[r²SCAN-D4/SMD//B3LYP-D4 with no outer waters and a literature proton hydration energy] the aqueous equilibrium [In(C6H4O2)(H2O)4]⁺ ⇌ [In(C6H4O2)(OH)(H2O)3] + H⁺, ligand, in any protonation state: catecholate (remark: the same calculation in ωB97M-V/SMD missed its lab check; the method's mean absolute error on like measurements is 4.0 log units): dissociation constant (pKa, 25 °C) = 3.2
[PBE0-D3(BJ)/SMD//B3LYP-D4 with no outer waters and a literature proton hydration energy] reaction [Si(H₃SiO₄)₂(OH)₂](aq) ⇌ [Si(H₂SiO₄)(H₃SiO₄)(OH)₂]⁻(aq) + H⁺(aq), ligand, in any protonation state: silicate (remark: the same calculation in ωB97M-V/SMD missed its lab check; the method's mean absolute error on like measurements is 4.1 log units): dissociation constant (pKa, 25 °C) = 8.5
[LC-ωPBE-D3(BJ)/SMD//B3LYP-D4 with no outer waters and a literature proton hydration energy] reaction [Sc(OH)₂(H₂O)₄]⁺(aq) ⇌ [Sc(OH)₃(H₂O)₃](aq) + H⁺(aq) (remark: the same calculation in ωB97M-V/SMD missed its lab check; the method's mean absolute error on like measurements is 4.1 log units; a structure keeps a stray imaginary mode): dissociation constant (pKa, 25 °C) = 9.2
[PBE0-D3(BJ)/SMD//B3LYP-D4 with no outer waters and a literature proton hydration energy] ionization of the monoanion [NbOF₃(OH)(H₂O)]⁻ to the dianion [NbOF₃(OH)₂]²⁻ and H⁺ in aqueous media (remark: the same calculation in ωB97M-V/SMD missed its lab check; the method's mean absolute error on like measurements is 4.1 log units): dissociation constant (pKa, 25 °C) = 13.4